Simulation summary

Within PBE (216 sites) and PyCCE, the negatively charged NV center in diamond with back-site silicon, a strain of (−1.8%, −1.8%, −1.8%) and isotopic abundances of 3.55% ¹³C and 1.2% ²⁹Si is found to have a Fermi contact hyperfine coupling a of ¹³C at C1 of 149 MHz, a nuclear-spin memory qubits per defect center of 1.17 and a T2* of 0.414 µs.